Computed values

According to SOGGA, Hf6NiGa2 (space group P-62m) (-1.5% uniaxial strain along [0001]) has a DOS near EF (about ±0.2 eV) of 0.996 states/eV per atom and a uniaxial stress (tension positive) of -2.617 GPa.
At the optB88-vdW level, hexagonal LaRuZn (space group No. 189) shows a DOS near EF (about ±0.2 eV) of 0.585 states/eV per atom.
According to AM05, Ta5WCo4 (space group P4/mmm) (on the lattice of Ta5WMo4) has a DOS near EF (about ±0.2 eV) of 0.912 states/eV per atom, a spin polarization near the Fermi level of 26.67 % and a maximum atom-resolved spin moment of 1.535 μ_B.
According to r²SCAN, SrCa3Ir2Ag2N2 (space group Fmmm) has a DOS near EF (about ±0.2 eV) of 0.398 states/eV per atom, an isotropic shear modulus μ (Hill approximation) of 43.16 GPa, a Hill Young's modulus EH of 110.4 GPa, a Poisson's ratio (Hill) of 0.278, a longitudinal sound velocity vl (polycrystalline) of 4.503 km/s and an isotropic aggregate VS of 2.495 km/s.